DFT results

Compound & System & Theory & Remark & ΔE$_B$(O 1s) with respect to the pristine-film O average [eV] \\
\hline
a-InGaZnO$_4$ (low density, 4.75 g/cc) & O atom (neighbours Ga at 1.83 Å (which has 4 O), Zn at 2.03 Å (4 O), In at 2.08 Å (4 O); 2.61 Å from the defect) at interstitial H (charge -1; as H on metal; nearest metals Zn at 1.7 Å, In at 2.1 Å, Zn at 2.9 Å, In at 2.9 Å and Ga at 3.3 Å) & r2SCAN ΔSCF & not checked against measurements; a learned potential made the glass; usually not the lowest form at this charge; without the cell's charged background, about 0.2 eV higher per unit of positive charge & -0.57 \\